Computed values

formula & space group & case & functional & result & experiment \\
\hline
C6 Cs2 Fe1 Li1 N6 & Fm$\bar{3}$m & - & MS1 & calculated band-gap energy 0.0 eV & - \\
ζ′-Au$_5$Sn & - & shear strain of +1.5% between the [0001] and [1$\bar{1}$00] directions & PET-OMAD-S (machine-learned potential) & E$_{strained}$ − E$_{unstrained}$ 0.097 meV per atom; τ 0.165 GPa & - \\
pyrite TiO$_2$ & - & - & WC & orientationally averaged effective hole mass (harmonic average) 0.713 m_0 & TiO2 (anatase, I41/amd): hole mass 0.8 m_e \\
Cr1 Ga2 O8 Te1 & Cmmm & +1.2% (001) biaxial strain & r²SCAN & largest Ga–ligand distance in the first coordination shell 2.047 angstrom; relative change in the (001) interplanar spacing -0.679 % & - \\